Calculations on a C atom (in CH3; bonded to 3 H, and to 3 Ru of the surface) of reacted SiMe3(NHSiMe3) (split into C5H16NSi2 (on Ru) and CH3 (on Ru)) on bare Ru(0001) slab (at a coverage of 0.99/nm²) with PBEsol ΔSCF on r²SCAN+rVV10 geometries (remark: not checked against measurements; other products may be lower) yield a core-level C 1s binding-energy shift (relative to C bonded to 3 H and Si in gaseous SiMe3(NHSiMe3), after adding the adsorbate-free surface's work function) of 0.19 eV.
Calculations on tetragonal (P42/nmc) Hf0.5Zr0.5O2 with Ba on 6.25% of the cation sites and compensating vacancies on 3.12% of the O sites (clamped to the polar phase's (111) plane at +2% biaxial strain, in its own lowest orientation, one quasi-random Hf15Zr15Ba2O62 cell) with r²SCAN+rVV10 (remark: the tetragonal cell is distorted, and is tetragonal only on average) yield a mean biaxial stress (tension positive) of 4.9 GPa.
Calculations on Zr at the Ga position complexed with a missing Ga atom (Zr_{Ga}–v_{Ga}) in beta-gallium oxide [No. 12] (Ga sites: CN = 4 to O, d_avg = 1.84 Å, and CN = 4 to O, d_avg = 1.84 Å, M = 2 μB (q = 0), 1 μB (q = -1)) with HSE06 (remark: it has rearranged away from the named sites; one charge is never the lowest (negative U)) yield a transition level ε(0/-1) measured from the VBM of 1.89 eV and a transition level ε(0/-1) measured down from the CBM of 2.32 eV.
With DD-PBE0 on HSE06 geometries, we obtain for a Be-vacancy complex (Be_{C}–v_{C}) in cubic diamond (carbon) (charge -2, spin 1, about C3v symmetry, nucleus: C with 4 C at 1.52 to 1.56 Å, 1.52 Å from the atom with the most spin, mean of 3 alike) an isotropic HFCC for ¹³C of -8.04 MHz, a ¹³C anisotropic hyperfine parameter b (A∥ = a + 2b) of 0.59 MHz and a N↑ − N↓ in the atom's Voronoi cell of -0.004 electrons.
With ωB97X-D3(BJ), we obtain for gaseous Cr(CO)5(SMe2)⁻ (doublet, in loosely held pieces, anion of: pentacarbonyl(dimethyl sulfide)chromium) a Hirshfeld charge of the chromium atom of 0.14 e and a spin population (Hirshfeld) of the chromium atom of 0.31.
Calculations on N on Si's site near the interface of SiO2 on Si0.75Ge0.25(001) strained to Si (located in Si₀.₇₅Ge₀.₂₅, interface 1 at a distance of 8.1 Å) with HSE06 (remark: one site in one model; shallow levels aren't counted) yield a stable charge state at the VBM of Si₀.₇₅Ge₀.₂₅ of 1 e and a stable charge state for the Fermi level at the Si₀.₇₅Ge₀.₂₅ conduction band minimum of -1 e.
Calculations on the first transition state in the aqueous cleavage of the Ti-O bond of Ti(OH)3-OTi(OH)3 (a cluster model of TiO2) by HO2⁻ (keeping its O-O bond) (3 further explicit waters, etchant at 1 mol/L, a path on which the metal first binds the new group; at this point: Ti-O forms) with ωB97M-V/SMD//B3LYP-D4 yield a Wiberg bond index of the Ti–O bond to the leaving group of 1.23.
Calculations on the band of the Al-O stretch of OH bonded to Al (mixed with the Al-O stretch of O bonded to Al, Ga and Zn; the higher in wavenumber of 2 such; one mode per cell) at the reacting site after the step O-AlMe(OiPr)* + H2O → O-Al(OH)(OiPr)* + CH4 (earlier: AlMe2(OiPr) monomer binds at O-H and loses Me as CH4) on a-InGaZnO₄ surface at a coverage of 6.9 OH/nm² (cell covering 1.2 square nanometres) with r²SCAN+rVV10 (remark: one small patch, and a learned potential made the glass; the product may have lower forms) yield an average length of the stretching bonds of 1.704 angstrom, an axial component of the bond's Cartesian interatomic force constant of 23.3 eV/Å² and a relative weight of the specified vibration in the band of 50 %.
Calculations on interstitial Ar in alpha-As2Te3 [C2/m] with HSE06 (remark: this charge state isn't settled) yield a d_NN(Ar–Te) at q = +2 of 3.13 angstrom and a d_NN(Ar–Te) at q = 0 of 3.09 angstrom.
Calculations on Ti at the Hf position (Ti_{Hf}) in zircon-type hafnium silicate (charge -2, spin 1, about Cs symmetry, nucleus: Ti with 8 O at 2.12 to 2.71 Å, part of the defect and with the most spin) with HSE06 (remark: not checked against measurements) yield a C_Q(⁴⁷Ti) of -42.1 MHz and a quadrupolar asymmetry parameter η_Q of 0.86.
Calculations on an In atom (bonded to 5 O; to 6 O without the defect; 2.31 Å from the defect) at an O vacancy (charge +2; the missing O was bonded to 3 In; nearest metals In at 2.3 Å, In at 2.4 Å, In at 3.3 Å, In at 3.4 Å and In at 4.0 Å) in amorphous In₂O₃ (a-In₂O₃) with r2SCAN (remark: not checked against measurements; a learned potential made the glass; includes a lasting rearrangement of the glass; without the cell's charged background, about 0.2 eV higher per unit of positive charge; with the core hole its sign may differ) yield an In 1s binding energy shift in the initial-state approximation, relative to the In mean in the pristine film of -0.19 eV and a ΔE_B(In 1s, initial state) with respect to the same site in the defect-free cell of 0.12 eV.
Calculations on Mg_Al at the Σ3 (111)[11̄0] STGB in CsCl-type NiAl (Al-site substitution at the site of greatest compression, GB area per solute 0.57 nm²) with r2SCAN (remark: not checked against measurements) yield an E_seg relative to a substitutional site in bulk NiAl (negative if bound) of 0.12 eV.
With LDA, we obtain for bismuth- and potassium-codoped perovskite SrHfO₃, 1 Bi and 1 K for Sr per 8 formula units (most stable of the arrangements considered, mechanically free, symmetry Pm, pseudocubic a, b, c from shortest to longest) (remark: the same calculation in PBEsol on the r2SCAN+rVV10 structure missed its lab check) a clamped-ion permittivity ε_∞,a of 4.66, an ion-clamped dielectric constant along b of 4.68 and an ε_∞ along c of 4.67.
With HISS, we obtain for a Si dangling bond (three C back bonds) near the interface of SiO₂ with the polar faces of 4H-SiC (0.8 Å into the 4H-SiC from interface 1, the Si face, (0001), of 4H-SiC against SiO2, total charge 0, reaction: Si-H + H′2 → Si-H′ + HH′) (remark: one path at one site in one model; an end point may not be fully relaxed; the same calculation in HSE06 missed its lab check) a TS energy vs. isolated neutral passivated site + H₂(g) of 3.06 eV.
Calculations on the reaction Al(CH3CH(CH2)CH3)2(MeCp)* → Al(CH3CH(CH2)CH3)2* + (MeCp)* on Al-terminated D023-ZrAl3(110) with RPBE//rev-vdW-DF2 (remark: the reactant is unbound in this method, so this means little; the top lies below the separated reactants or products) yield a transition-state energy relative to the adsorbed reactant of -0.14 eV.
With rev-vdW-DF2, we obtain for the band of the symmetric N-C stretch of CH3 bonded to N (mixed with the rock of CH3 bonded to N; the higher in wavenumber of 2 such; 2 modes per cell) at the reacting site after the step N-H* + Hf(NMe2)4 → N-Hf(NMe2)3* + HNMe2 on NH₂/NH-terminated amorphous Si₃N₄ (4.3 NH₂/nm², 4.3 NH/nm²) (cell covering 1.2 square nanometres) (remark: one small patch, and a learned potential made the glass; the product may have lower forms) an average length of the stretching bonds of 1.453 angstrom.